an adsorbed NO layer on ZrAl3(110) (D0₂₃ structure, Al-terminated) (slab cell with a surface area of 1.47 nm²) was studied in optB88-vdW//rev-vdW-DF2 (remark: not checked against measurements; the surface itself rearranges; at best metastable in rev-vdW-DF2; lies above a mixture of thinner and denser layers in rev-vdW-DF2), where its mean energy of adsorption per adsorbed species at 6.8 nm⁻² (more negative = stronger binding, zero = unbound) equals -2.71 eV. Within r2SCAN, a beryllium–vacancy defect pair (Be_Ga–V_As) in CuAu-I ordered In0.5Ga0.5As (alternating In and Ga (001) planes (real alloy largely random), charge state +2) (remark: such values missed their lab check, which had only other elements; one k-point can split like atoms by about 0.3 eV) is found to have an In 3d ΔBE (initial state, defective minus perfect crystal, 2-atom average at 3.9 Å from the defect center) of 1.06 eV, a Ga 2p EB(defective) − EB(pristine) in the initial-state picture for an atom 4.0 Å from the defect centre of 0.88 eV, a Ga 2p ΔBE (initial state, defective minus perfect crystal, 2-atom average at 4.2 Å from the defect center) of 0.39 eV, an In 3d ΔBE (initial state, defective minus perfect crystal, 2-atom average at 4.9 Å from the defect center) of 0.26 eV and a Ga 2p EB(defective) − EB(pristine) in the initial-state picture for an atom 5.0 Å from the defect centre of 0.18 eV. Within r2SCAN-D4//ωB97X-D3(BJ), the gas-phase ligand exchange MoO2(acac)2 + Al(CH3)2Cl → MoO2(acac)Cl + Al(acac)(CH3)2 (acac: acetylacetonate) (remark: not checked against measurements) is found to have a Δ‡H at 298 K (singlet PES, referenced to separated reactants) of -68.5 kJ/mol. Within RPBE on r2SCAN geometries, Cr migration by the vacancy mechanism in Mo2C in Pbcn (on Mo's site, paired with a vacancy of Mo, axes a < c < b) (remark: not checked against measurements; activation energies built on it missed their lab check) is found to have an energy barrier for migration parallel to [100] of 2.60 eV, an upper bound on Em for in-plane migration in (010) of 2.60 eV, an upper bound on the migration barrier for three-dimensional diffusion of 2.68 eV and a peak energy of the highest impurity–vacancy exchange step, measured from the most strongly bound impurity–vacancy pair of 2.24 eV.